Computed values

With r²SCAN+U, we obtain for CsCaUCl6 [P-31c] an electron density-of-states effective mass of 9.6 mₑ, a CB effective density of states at 300 K of 7.5e+20 per cm³, a gap to the next-higher conduction band in the same spin channel of 0.00 eV, an energy of the opposite-spin conduction band minimum above the CBM of 0.50 eV, a density of states effective mass of holes of 34 mₑ and a valence band effective density of states Nv at 300 K of 4.9e+21 per cm³.
With r²SCAN+rVV10, we obtain for CsCoAmS3 [Cmcm] an absolute value of the spin moment μS at the Co site (SOC included) of 2.26 μ_B, an absolute value of the spin moment μS at the Am site (SOC included) of 5.51 μ_B and an absolute value of the spin moment μS at the S site (SOC included) of 0.15 μ_B.
With r²SCAN shifted to the HSE06 gap, we obtain for Na3Tl(PO4)2 [C2/m] an optical absorption edge at 1 μm⁻¹ (direct transitions only) of 4.43 eV, a calculated optical absorption onset relative to Eg of 0.82 eV, an optical absorption edge at 10 μm⁻¹ (direct transitions only) of 4.75 eV, a direct-transition absorption coefficient α(589 nm) of 0.00 per μm and an ideal solar cell efficiency η (thickness L = 0.5 μm, direct absorption) of 0.0 %.
Calculations on ScHfZnGa [P4mm] with r2SCAN meta-GGA yield a CIELAB lightness of 82, an a* value of 1, a b* coordinate in CIELAB colour space of 5 and a C* (CIELAB color) of 5.
With r2SCAN meta-GGA, we obtain for SrMn3As3 [P6_3/m] a cell volume per atom of 20.6 Å³ per atom.
Calculations on PrAuSn [P6_3mc] with r2SCAN meta-GGA yield a real permittivity ε′ at 633 nm of 3.0 and a dielectric loss factor ε″ at 633 nm wavelength of 40.
With r2SCAN meta-GGA, we obtain for PbPtCrO6 [P-31c] an electron density-of-states effective mass of 5.2 mₑ, a CB effective density of states at 300 K of 2.9e+20 per cm³, a gap to the next-higher conduction band in the same spin channel of 0.00 eV, a hole effective mass mp* of 4.6 mₑ, a density of states effective mass of holes of 6.6 mₑ and a valence band effective density of states Nv at 300 K of 4.3e+20 per cm³.
Calculations on C4H26B14N4O26 [P-1] with r²SCAN + SOC yield a valence-band spin splitting of 0.00 meV, a coefficient α of the SOC-induced valence-band spin splitting of 0.00 eV Å, a spin splitting ΔCB of 0.00 meV and a linear spin-splitting coefficient of the conduction band of 0.00 eV Å.